Computed values

Formula; System; Functional; Remark; Result
α-Al₂O₃(0001) slab with a fluorinated surface holding 10.2 F per nm²; ligand transfer F* + GeCl4 → Cl* + GeFCl3, which hands Cl to a top Al atom (originally bonded to 2 O and 2 F), periodic surface cell, 1.37 nm² in area; rev-vdW-DF2//r2SCAN+rVV10; "r2SCAN+rVV10 missed its lab check on barriers; the starting site has a lower form"; "E(TS) − E(adsorbed state) 0.40 eV; TS energy relative to separated reactants 0.10 eV; reverse activation energy from the adsorbed products 0.29 eV"
bare wurtzite ZnO(10-10); reaction N2H4 → NHNH2* + H* (dissociative adsorption), 1.34 nm² cell; r2SCAN+rVV10; -; "H-O bond length of the newly formed bond in the product 0.97 Å; N-Zn bond length of the newly formed bond in the product 1.92 Å"
HfF4(100); ligand transfer F* + BF2Cl → Cl* + BF3, which hands Cl to a top Hf atom (originally bonded to 6 F), 1.52 nm² cell; r2SCAN+rVV10; -; "Bader atomic charge of the reacting hafnium atom in the transition-state structure 2.87 e; Bader atomic charge of the reacting fluorine atom in the transition-state structure -0.85 e; Bader atomic charge of the reacting boron atom in the transition-state structure 2.48 e; Bader atomic charge of the reacting chlorine atom in the transition-state structure -0.59 e"
O at an interstitial site near the interface between (001)-oriented silicon and its SiO₂ overlayer in model 3; 0.1 Å into Si, measured from interface 1, 2 Si bonds (q = 0), 2 Si bonds (q = -2); DFT-HSE06; one site in one model; "total spin magnetization in charge state 0 0.00 Bohr magnetons; shortest interatomic distance from the O atom to a bonded neighbour, Si, charge state 0 1.615 Å; partial charge of the oxygen atom from intrinsic atomic orbitals, charge state 0 -0.90 e"
ferroelectric orthorhombic hafnia; Al_Hf–Sc_Hf pair, charge -1, spin 1/2, about C1 symmetry, nucleus: Hf with 7 O at 2.05 to 2.25 Å, 3.61 Å from the atom with the most spin; PBEsol on HSE06 geometries; "this charge is never the stable one; the electron may be partly the host's own; the isotropic part lacks core polarization"; "Hf-177 isotropic HFCC -8.47 MHz; dipolar ¹⁷⁷Hf hyperfine coupling constant T (A∥ = a_iso + 2T) 0.22 MHz"
Me-amd* + BH* formation from BHN(C(CH₃)(NCH₃))(CH₃)* on a (101̄1)-oriented Ru surface; Me-amd: N,N'-dimethylacetamidinate; RPBE//rev-vdW-DF2; not checked against measurements; ΔrE for separately adsorbed species -0.12 eV
N diffusion along the coincidence interface of Ir(111) with two sheets of graphene; supercell with 13:16 surface unit cells, rotation angle 13.9°, in-plane strains in graphene of -0.5% and -0.5%; RPBE+D4; "the same calculation in r2SCAN missed its lab check; an idealized interface"; E_segr vs the solute in its ground-state site in bulk Ir (<0 = bound) -3.23 eV
amorphous InGaZnO_x (In/Ga/Zn molar ratio 3/2/1); O atom (bonded to 2 In and 1 Ga at 1.85 to 2.19 Å), pristine, quenched model 6; LAK on r2SCAN geometries; "such values missed their lab check; a learned potential made the glass"; ¹⁷O quadrupole coupling constant (C_Q) 4.45 MHz
OH/H-terminated Si(100)-(2×1) (one of each per dimer, all OH on the same side of the dimer row); band of the bend of OH bonded to Si (one mode per cell) at the reacting site after the step O-H* + Hf(NEtMe)4 → O-Hf(NEtMe)3* + HNEtMe, computational cell 1.2 nm² in area; DFT-PBEsol; "not checked against measurements; the product may have lower forms; rough, from few k-points"; infrared band strength per cell, summed over the two in-plane axes 12 km/mol
thermal ALD of Ir on Ir(100) from IrCp(CO)2, then H2; doses: 10 Pa for 2 s then 100 Pa for 10 s, with 5 s purges; a mean-field microkinetic model on RPBE//rev-vdW-DF2 (worse than guessing on published processes); "this model missed its lab check; the precursor already loosens a ligand as it lands; the model has no sink for the precursor's carbon, so any that stays limits growth; no growth of Ir, with solid C favoured; that may be false, as this functional puts deposition too far uphill"; net growth per cycle (GPC) of Ir at 300 °C 0.12 atoms/nm²
(111) face of bare aluminum; ordered monolayer of the carboxylic acid C7H6O2 (R-COOH → RCOO* + ½ H2, R = phenyl), coverage 4.84 molecules nm⁻², 2 per surface cell; rev-vdW-DF2; not checked against measurements; work function of the bare surface 4.24 eV
Al(OH)₂(H₂O)-NH₂ dissolved in water; before the bond indicated by the dash is attacked; B3LYP-D4/C-PCM; -; interatomic distance r(Al-N) for the bond to the departing group 1.962 Å